Within DFT (PBEsol), trigonal ZnHgSSe (space group P3m1) is found to have a volume of 23.7 Å³ per atom.
Within PET-OMat-S (machine-learned potential), tetragonal GaIn₂Sb₃ (space group I4̄m2) is found to have a volume of 34.3 Å³ per atom.
trigonal SiGe (space group P3m1) was studied in PET-OMat-S (machine-learned potential), where its volume equals 22.0 Å³ per atom.
monoclinic GaZnHgSb₂ (space group P2/m) was studied in DFT-LDA, where its volume equals 24.2 Å³ per atom.